DFT results

r²SCAN gives NbReO4 (space group No. 109) a formation energy per atom of -2.22 eV per atom.